Simulation summary

| Compound | Symmetry | Case | Theory | Computed smallest direct gap [eV] |
|---|---|---|---|---|
| cubic K2NaAsCl6 | Fm-3m, no. 225 | at 4 GPa | GW (G0W0@PBE) | 5.115 |